At the DFT-r2SCAN level, Cs2CaTe2 in Ibam, orthorhombic shows a static ε_r of 8. According to SevenNet-0 (machine-learned potential), PbMgSSe in C2/m, monoclinic has a heat of formation of -0.9 eV atom⁻¹. At the DFT-r2SCAN level, SrCa3Te2S2 in Cmmm, orthorhombic (+0.75% biaxial strain in the (001) plane) shows a total energy per atom referenced to zero strain of 0.959 meV atom⁻¹ and an average in-plane stress (σ_xx + σ_yy)/2 (tensile > 0) of 0.695 GPa. According to LAK, Sc3S2 in R-3m, rhombohedral (+1.2% uniaxial strain along [0001]) has a density of states within about 0.2 eV of the Fermi energy of 0.777 states/eV per atom.